Computed values

Crystal; Symmetry; Method; Result
orthorhombic Na2SnBr5; Cmcm; r²SCAN+rVV10; "unscreened Drude ħω_p 1.53 eV; minimum unscreened plasma energy over polarizations 0.34 eV; energy of the lowest-lying plasmon 1.21 eV; interband absorption edge 3.09 eV; optical transparency window width ΔE above the plasmon 1.88 eV; solar-weighted absorptance of an optically thick sample 85 %"
orthorhombic La6PdAg5; Cmmm; r2SCAN meta-GGA; "unscreened Drude ħω_p 4.30 eV; minimum unscreened plasma energy over polarizations 4.03 eV; energy of the lowest-lying plasmon 10.54 eV; plasmonic figure of merit −ε′/ε″ at 633 nm 0.17; solar-weighted absorptance of an optically thick sample 42 %; T_vis of a 10 nm film 33 %"
rhombohedral Ni3Sn4; R-3m; r2SCAN meta-GGA; "unscreened Drude ħω_p 6.18 eV; minimum unscreened plasma energy over polarizations 4.55 eV; energy of the lowest-lying plasmon 15.18 eV; solar-weighted absorptance of an optically thick sample 38 %; T_vis of a 10 nm film 20 %; hyperbolic window width 0.00 eV"
cubic Ca12Ag6Sn; Im-3; r2SCAN meta-GGA; "unscreened Drude ħω_p 1.81 eV; energy of the lowest-lying plasmon 10.11 eV; plasmonic figure of merit −ε′/ε″ at 633 nm 0.57; solar-weighted absorptance of an optically thick sample 36 %; T_vis of a 10 nm film 38 %; average interband contribution to Im(ε) in the 800–2500 nm range 41"
monoclinic CaPdAg3; P2_1/m; r2SCAN meta-GGA; "unscreened Drude ħω_p 5.34 eV; minimum unscreened plasma energy over polarizations 5.09 eV; energy of the lowest-lying plasmon 8.52 eV; plasmonic figure of merit −ε′/ε″ at 633 nm 1.2; solar-weighted absorptance of an optically thick sample 30 %; T_vis of a 10 nm film 46 %"
cubic ScVRu2; Fm-3m; r2SCAN meta-GGA; "unscreened Drude ħω_p 3.06 eV; energy of the lowest-lying plasmon 10.78 eV; solar-weighted absorptance of an optically thick sample 38 %; T_vis of a 10 nm film 13 %; average interband contribution to Im(ε) in the 800–2500 nm range 43"
orthorhombic YAuSi; Immm; r2SCAN meta-GGA; "unscreened Drude ħω_p 3.22 eV; minimum unscreened plasma energy over polarizations 3.02 eV; energy of the lowest-lying plasmon 14.09 eV; plasmonic figure of merit −ε′/ε″ at 633 nm 0.23; solar-weighted absorptance of an optically thick sample 48 %; T_vis of a 10 nm film 32 %"
Mg2Pd3Ga; Cmmm; r2SCAN meta-GGA; "unscreened Drude ħω_p 6.93 eV; minimum unscreened plasma energy over polarizations 6.70 eV; energy of the lowest-lying plasmon 12.60 eV; plasmonic figure of merit −ε′/ε″ at 633 nm 1.4; solar-weighted absorptance of an optically thick sample 26 %; T_vis of a 10 nm film 52 %"